DFT results

We ran HSE06 ΔSCF on r²SCAN+rVV10 geometries on a surface O atom (bonded to H and Hf, and to Mo of the adsorbate; accepting an H bond from O; 0.3 Å below the adsorbate-free surface's top heavy atom) beside intact adsorbed MoF6 on hydroxylated monoclinic (-111) HfO2 with surface densities of 2.3 × 10¹⁴ cm⁻² terminal OH, 2.3 × 10¹⁴ cm⁻² bridging OH and 2.3 × 10¹⁴ cm⁻² H2O (at a coverage of 0.76/nm²) (remark: its lab check passed, but had no case like this; a bond of the surface opens) and found that its binding energy Eb of the oxygen 1s level with respect to the vacuum level of the surface without adsorbates (calibrated to one measured line) is 537.25 eV and its ΔEB(O 1s) relative to the substrate line is 2.53 eV.